Calculated properties

formula, space group, system, functional, remark, result, measured
FeCaO2, "P-42_1m, No. 113", start: r²SCAN, DFT (r2SCAN), -, band gap of the r2SCAN run from which G0W0 starts 1.08 eV, -
Al3Mn, "I4/mmm, No. 139", -, r²SCAN, -, formation energy -0.2 eV per atom, Al3Mn (phase not stated): formation enthalpy -15.3 kcal/mol (298 K)
GaNdSb2, "I-42d, No. 122", temperature: 300, Boltzmann equation in PBEsol, "without scattering by electrons; metallic, and in good metals electrons carry most of the heat; the lattice part leaves out scattering by electrons, so may be too high", mean lattice thermal conductivity at 300 K by the Boltzmann equation in PBEsol 2.92 W/(m K); lattice thermal conductivity in its worst direction at 300 K by the Boltzmann equation in PBEsol 1.41 W/(m K); ratio of the best direction's lattice thermal conductivity to the worst's at 300 K by the Boltzmann equation in PBEsol 2.61, -
Ti2InC, P63/mmc, -, r²SCAN, -, logarithmic mean energy of the phonons that couple in r2SCAN 31.0 meV; product of λ and the phonons' mean square energy in r2SCAN 220 meV², -
VMg4O5, "I4/m, No. 87", -, r²SCAN, without scattering by spins, lattice thermal conductivity along a at 300 K by the Boltzmann equation in r2SCAN 32.92 W/(m K); lattice thermal conductivity along b at 300 K by the Boltzmann equation in r2SCAN 32.92 W/(m K); lattice thermal conductivity along c at 300 K by the Boltzmann equation in r2SCAN 34.42 W/(m K); mean lattice thermal conductivity with one isotope of each element at 300 K by the Boltzmann equation in r2SCAN 35.21 W/(m K); lattice thermal conductivity in its best direction at 300 K by the Boltzmann equation in r2SCAN 34.42 W/(m K), -
Cr2V3B6, "Cmmm, No. 65", -, r²SCAN, -, bulk modulus 303 GPa, -
TeSe2, "C2, No. 5", -, "strained cells' levels (r2SCAN, without spin-orbit coupling)", -, holes' deformation potential 2.6 eV, -
Ag2FeGeS4, Pmn21, -, r²SCAN, -, shear modulus 18 GPa; Young's modulus 50 GPa, -
GaCdON, "Pca2_1, No. 29", -, r2SCAN+D4, -, density 6.61 g/cm³; energy above competing phases 42 meV/atom, -
MgGeN2, "I-42d, No. 122", -, r2SCAN+rVV10, -, density 4.45 g/cm³; energy above competing phases 26 meV/atom; cohesive energy 4.63 eV/atom, "MgGeN2 (Pna21): density 4.41 g/cm³ (X-ray density, X-ray powder diffraction)"
Cu2As, "P4/nmm, No. 129", -, "r2SCAN+rVV10, for the best-conducting or the mean polarisation", -, energy of the lowest plasmon for the best-conducting or the mean polarisation 2.10 eV, -
Ir2DySi2 (103) surface, "P4/nmm, No. 129", -, r²SCAN, -, work function 4.3 eV, -
SnZnLi2Se4 (032) surface, "Pc, No. 7", -, r2SCAN+rVV10, perhaps lowered by a distortion, surface energy 0.5 J/m², -
Ir3NdBa4O12, "C2/m, No. 12", -, r²SCAN, -, density 8.02 g/cm³; energy above competing phases -3 meV/atom, -
Ag2MgGeTe4, I-4, "temperature: 600, bands: hse06, carriers: electrons, doping: 19", phonons at Γ and the response to a field (r2SCAN+rVV10), -, "static permittivity, as AMSET was given it 11.7; polar phonon's effective energy 21 meV", -
HoNa2RbBr6, "C2, No. 5", -, HSE, 4f levels left out, computed band gap 5.9 eV, -
Sc3AsTe2, R-3m, -, r²SCAN, -, shear modulus 46 GPa; Young's modulus 115 GPa, -
Ce3Ga, Pm-3m, -, r²SCAN, -, largest atomic moment 1.12 μB; magnetisation 0.45 T; size of the spin polarisation at Fermi level 57 %; lead of parallel spins over the best other order 37 meV per magnetic atom, -
CrSbO4, "I4_1md, No. 109", -, r²SCAN, -, density 6.08 g/cm³; energy above competing phases -110 meV/atom; cohesive energy 4.83 eV/atom, -
KTbZnTe3, Cmcm, -, r2SCANh, 4f levels left out, computed band gap 2.2 eV, -
wurtzite-stannite SnHgAg2Se4, -, -, HSE06+D3, -, computed band gap 0.5 eV, -
GaAl4Sb5, Imm2, -, G0W0@r2SCAN (with r2SCAN's spin-orbit coupling added), -, computed least direct gap by G0W0 with spin-orbit coupling 1.80 eV; computed excess of the least direct gap over the band gap by G0W0 with spin-orbit coupling 0.23 eV, -
SnS2, "Fd-3m, No. 227", -, strained cells' stresses (r2SCAN), -, "longitudinal modulus, as AMSET was given it 84 GPa", -
Zn3LiSe4, "I-42m, No. 121", -, r2SCAN+rVV10, -, shear modulus 12 GPa; Young's modulus 32 GPa, -